Crystal & Symmetry & System & expt. & Functional & Remark & Result \\
\hline
WTa2CN2 & Amm2 & - & - & WC & - & electronic density of states near the Fermi level (within about 0.2 eV) 0.144 states/eV per atom \\
Zn3Pt3Ge2 & Pm & biaxial ε_∥ = -1.6%, (001) plane & - & GGA-PBEsol & - & electronic density of states near the Fermi level (within about 0.2 eV) 0.313 states/eV per atom; strain energy 2.503 meV per atom; ⟨σ_∥⟩ (tension positive) -1.669 GPa \\
Al2Pd3Ti & P-3m1 & at the lattice parameters of TiNi3Al2 & - & GGA-PBEsol & - & electronic density of states near the Fermi level (within about 0.2 eV) 0.332 states/eV per atom \\
tetragonal RhTi & - & - & - & GGA-PBEsol & - & electronic density of states near the Fermi level (within about 0.2 eV) 1.253 states/eV per atom; mean magnitude of the group velocity on the Fermi surface 3.490 10⁵ m/s \\
SbVS4 & P-6m2 & - & - & r²SCAN+rVV10 & - & electronic density of states near the Fermi level (within about 0.2 eV) 0.306 states/eV per atom; spin polarization near E_F 18.21 %; highest spin moment of any atom 1.133 Bohr magnetons \\
Mo2W2ZrHf & Imm2 & (001) in-plane biaxial strain of +2.25%, no out-of-plane cell relaxation & - & vdW-DF-C09 & - & electronic density of states near the Fermi level (within about 0.2 eV) 0.507 states/eV per atom; strain energy 26.74 meV per atom; ⟨σ_∥⟩ (tension positive) 9.966 GPa \\
MoCoNi & P3m1 & - & - & LDA & - & electronic density of states near the Fermi level (within about 0.2 eV) 1.212 states/eV per atom; mean magnitude of the group velocity on the Fermi surface 2.876 10⁵ m/s; spin polarization near E_F 1.90 %; highest spin moment of any atom 0.601 Bohr magnetons \\
Cu3CSe & Pmmm & - & - & GGA-PBE & - & electronic density of states near the Fermi level (within about 0.2 eV) 0.758 states/eV per atom \\
NiPtFe6 & P4/mmm & biaxial ε_∥ = -2.25%, (110) plane & - & LDA & - & electronic density of states near the Fermi level (within about 0.2 eV) 1.075 states/eV per atom; spin polarization near E_F -52.37 %; highest spin moment of any atom 2.629 Bohr magnetons \\
YTiO3 & P63/mmc & - & YTiO3 (Pnma): ordered moment = 0.77 μB (powder, for Ti, low temperature, neutron diffraction) & GGA-PBE & - & electronic density of states near the Fermi level (within about 0.2 eV) 0.512 states/eV per atom; spin polarization near E_F 48.61 %; highest spin moment of any atom 0.172 Bohr magnetons; total energy with respect to the R-3c structure -66.65 meV per atom \\
Fe2Ni & I4/mmm & at 4.5 GPa & - & GGA-PBE & - & electronic density of states near the Fermi level (within about 0.2 eV) 0.792 states/eV per atom; mean magnitude of the group velocity on the Fermi surface 3.633 10⁵ m/s; spin polarization near E_F -28.92 %; highest spin moment of any atom 2.482 Bohr magnetons \\
ZrMoS3Te & P3m1 & - & - & LDA & - & electronic density of states near the Fermi level (within about 0.2 eV) 0.623 states/eV per atom \\
Al4Ba & I4/mmm & biaxial ε_∥ = -3%, (100) plane & - & GGA-PBEsol & - & electronic density of states near the Fermi level (within about 0.2 eV) 0.282 states/eV per atom \\
Ti3HfSi2Ge2 & Pm & pressurized to 6 GPa & - & r²SCAN & - & electronic density of states near the Fermi level (within about 0.2 eV) 0.243 states/eV per atom \\
Al2CuCo & P4/mmm & - & - & r²SCAN+rVV10 & - & electronic density of states near the Fermi level (within about 0.2 eV) 0.440 states/eV per atom; mean magnitude of the group velocity on the Fermi surface 4.560 10⁵ m/s \\
SnKO3 & P4mm & - & - & GGA-PBE & doubtful: the average over energy may be far from the value at the Fermi level itself, and can even change the other way & electronic density of states near the Fermi level (within about 0.2 eV) 0.987 states/eV per atom \\